First-principles data

Zr6MnSi2 [P31m] / DFT (PBEsol) / density of states within about 0.4 eV of the Fermi level 1.002 states/eV per atom
LaAgCdP2 [P3m1], neutral Cd-on-P antisite (next to 1 Ag, 3 Cd and 3 La), 30-atom cell, from the pure elements / DFT (r2SCAN) / formation energy 3.10 eV
rhombohedral Cu3Al4 [R3m, rhombohedral], (11-20) facet, film thickness 6.8 Å / DFT (r2SCAN) / mean distance to the nearest neighbour 2.526 Å / distance between the film's outermost nuclei 5.630 Å / shortest distance between two atoms 2.432 Å
hcp Co [P6_3/mmc, hexagonal], point defect Ge_Co, Ge doping level: 6.25% / rVV10 / density of states within about 0.4 eV of the Fermi level 1.054 states/eV per atom / spin polarisation near the Fermi level -40.71 % / net spin moment of the cell 21.61 μB / largest spin moment on one atom 1.544 μB
monoclinic Sc3GaN4 [C2/m, monoclinic], (010) facet, film thickness 7.8 Å / rev-vdW-DF2 / calculated band gap 0.70 eV
Ni3Al [P63/mmc], neutral Al-on-Ni antisite, 24-atom cell / HSE12 / density of states within about 0.4 eV of the Fermi level 0.201 states/eV per atom / spin polarisation near the Fermi level 11.25 % / largest spin moment on one atom 0.803 μB
tetragonal SrPd2GaSi [P4/nmm, tetragonal], point defect Sb_Si, sublattice concentration 1/8 / r2SCAN+rVV10+SOC / density of states within about 0.4 eV of the Fermi level 0.516 states/eV per atom
stannite Cu2ZnSnS4, point defect Re_Cu, sublattice concentration 1/8 / hybrid DFT (HSE06) (remark: doubtful) / net spin moment of the cell 0.250 μB / largest spin moment on one atom 0.020 μB
monoclinic NbCo2Te3 [P2_1/m, monoclinic], 2D form, 2L / PBEsol+DMFT / largest lasting moment of a d shell in the paramagnet 1.039 μB / largest instantaneous moment of a d shell 1.754 μB / mass enhancement of the quasiparticles 2.079
LaNiGe2 [Pnma], (001) surface, 5.2 Å film / r2SCAN+rVV10 / surface energy 1.38 J/m²
monoclinic SnGe4Si [Cm, monoclinic] / DFT (r2SCAN) / hole mass (harmonic mean over directions) 0.060 m_e
triclinic Ta3NbS10 [P1, triclinic] / PET-OMAD-S (machine-learned potential) / volume 20.4 Å³ per atom
orthorhombic MnSbS2Cl [Pnma, orthorhombic], (010) facet, film thickness 7.5 Å / r2SCAN+rVV10 (remark: not the ground state; doubtful: it includes the strain energy of another functional's geometry) / surface energy 0.49 J/m²
rhombohedral InAl4P3Sb2 [R3m, rhombohedral] / DFT (PBEsol) / calculated band gap 0.45 eV
trigonal GaGeSb [P-3m1, trigonal], point defect V_Ge^{0}, 24-site supercell, all Δμ = 0 relative to the elemental phases / DFT (r2SCAN) (remark: doubtful: it includes the strain energy of another functional's geometry) / formation energy 2.08 eV
monoclinic NiAuTe4 [P2/m, monoclinic] / MACE-MPA-0 (machine-learned potential) / volume 26.6 Å³ per atom